First-principles data

[HSE (33% exact exchange)] CuGaSe2:Zn ([Zn] = 10^16.2 cm⁻³, growth temperature 580 °C, anion share 1, Cu share 1): acceptor ionisation energy = 0.0408 eV
[VASP (PBEsol)] Cu2O:Ca ([Ca] = 10^17 cm⁻³, growth temperature 630 °C, anion share 0): acceptor ionisation energy = 0.145 eV, log10 of the number of compensating elementary charges per cm³ = 13.7
[VASP (PBEsol with hybrid band edges)] gallium-doped SnO2 with a dopant concentration of 10^16 cm⁻³, annealed at 1000 °C after growth at 1300 °C, an anion share of 1 and a hydrogen partial pressure of 10^0 bar (remark: hydrogen from H2 or its compound with the anion, whichever gives it the lower chemical potential): acceptor ionisation energy = 0.708 eV
[HSE06 with charged-cell correction] niobium-doped WSe2 with a dopant concentration of 10^20.65 cm⁻³, annealed at 475 °C after growth at 1100 °C, an anion share of 0.62 and a hydrogen partial pressure of 10^−1.5 bar: acceptor ionisation energy = 0.139 eV
[HSE (33% exact exchange)] SnSe:Na ([Na] = 10^19.9 cm⁻³, growth temperature 660 °C, anion share 1): acceptor ionisation energy = 0.00300 eV
[VASP (PBEsol with hybrid band edges)] aluminum-doped GeO2 with a dopant concentration of 10^19 cm⁻³, annealed at 750 °C after growth at 800 °C, an anion share of 1 and a hydrogen partial pressure of 10^−1 bar (remark: hydrogen from H2 or its compound with the anion, whichever gives it the lower chemical potential): acceptor ionisation energy = 0.313 eV
[HSE06 with charged-cell correction] WS2, doped with 10^19.6 cm⁻³ Nb, grown at 600 °C with anion share 0: acceptor ionisation energy = 0.177 eV
[HSE (33% exact exchange)] magnesium-doped c-GaN with a doping level of 10^15.2 cm⁻³, grown in 10^0 bar of hydrogen at 800 °C (anion share 1) and post-annealed at 800 °C (remark: hydrogen from H2 or its compound with the anion, whichever gives it the lower chemical potential): acceptor ionisation energy = 0.351 eV